{"compound": "ReO3-type CaZrF6(0 0 1) slab", "system": "film thickness 4.3 Å", "method": "N12", "ionisation energy [eV]": 9.0}
{"compound": "ZrSnSe4", "space_group": "P2/c, monoclinic", "system": "freestanding sheet, 2 monolayers", "method": "HSE06+D3", "ionisation energy [eV]": 6.6}